aqueous-phase Si–Cl bond breaking induced by the HF₂⁻ ion in SiH(SiH₃)₂–Cl (model cluster for halogen-etched silicon), 3 further explicit waters, etchant at 1 mol/L, associative path
functional: DLPNO-CCSD(T)/CBS//B3LYP-D4 plus ωB97M-V/SMD solvation
remark: this method missed its lab check; the change with temperature is unreliable; rough, as its top isn't a saddle
log10 of the per-bond transition state theory rate in s⁻¹ at 80 °C in 1 M etchant: 6.8

amorphous oxide with a metal composition of In:Ga:Zn = 1:1:2, O atom (bonded to 1 Ga and 2 Zn; to 1 In, 1 Ga and 2 Zn without the defect; 2.38 Å from the defect) at an O vacancy holding two H (charge +2; as one H on metal and a hydroxyl; the missing O was bonded to 1 In, 1 Ga and 2 Zn; nearest metals In at 2.0 Å, Zn at 2.2 Å, Zn at 2.4 Å, Ga at 2.6 Å and Zn at 3.5 Å)
functional: DFT (r2SCAN)
remark: such values missed their lab check; a learned potential made the glass; includes a lasting rearrangement of the glass
C_Q (e²qQ/h) of ¹⁷O: 5.23 MHz
asymmetry parameter η of the electric field gradient tensor: 0.47